Simulation summary

## a-InGaO (In:Ga = 1:5), O atom (neighbours Ga at 1.92 Å (which has 5 O), In at 2.05 Å (6 O), In at 2.08 Å (6 O); H at 2.19 Å; 2.19 Å from the defect) at interstitial H (charge -1; as H on metal; nearest metals Ga at 1.5 Å, In at 2.3 Å, Ga at 2.3 Å, Ga at 3.5 Å and Ga at 3.5 Å)
r²SCAN ΔSCF results
remark: not checked against measurements; a learned potential made the glass; usually not the lowest form at this charge; includes a lasting rearrangement of the glass; without the cell's charged background, about 0.2 eV higher per unit of positive charge
ΔEB(O 1s) with respect to the pristine-film O average: -0.65 eV

## amorphous InGaZnO4 with 6.9 OH groups/nm², O atom (in a molecule with no bond to the surface; bonded to C; one of 2 alike) of intact adsorbed CoCp(CO)2, at a coverage of 0.86/nm²
r²SCAN ΔSCF on r²SCAN+rVV10 geometries results
remark: not checked against measurements; one small patch, and a learned potential made the glass; the surface is metastable, as it has a lower form
core-level O 1s binding-energy shift (relative to O bonded to C in gaseous CoCp(CO)2): -0.38 eV
initial-state part of the O 1s shift (relative to O bonded to C in gaseous CoCp(CO)2): 0.61 eV
final-state (screening) part of the O 1s shift (relative to O bonded to C in gaseous CoCp(CO)2): -0.99 eV

## monoclinic HfO2, pair made of an aluminum dopant on a hafnium site and an yttrium dopant on a hafnium site (Al_Hf–Y_Hf), charge -2, atom: O with 1 Al at 1.86 Å, 1 Hf at 2.07 Å and 1 Y at 2.24 Å, 1.9 Å from the defect
r²SCAN ΔSCF results
remark: such values missed their lab check
oxygen 1s core-electron binding energy minus its value at the same site in the defect-free lattice: -0.96 eV
O 1s core-level binding energy shift relative to the average over O sites in the perfect crystal: -1.20 eV
initial-state component of the oxygen 1s XPS chemical shift, referenced to the same crystallographic site in the defect-free host: -1.11 eV
final-state relaxation contribution to the O 1s BE shift from the perfect-lattice value at the same site: 0.15 eV

## α-cristobalite SiO2 (101) with silanol number αOH = 4.9 nm⁻² (single silanols), O atom (in H2IO3Si; bonded to 2 O) of the adsorbed product of the step O-SiH2I* + O3 → O-SiHI(OOOH)* (earlier: SiH2I2 binds at O-H and loses I as HI), at a coverage of 0.61/nm²
PBEsol ΔSCF on r²SCAN+rVV10 geometries results
remark: not checked against measurements; the product may have lower forms; less sure, as electrons probably drifted into a level that the hole pulls down
core-level O 1s binding-energy shift relative to O bonded to 2 O in gaseous O3: -6.05 eV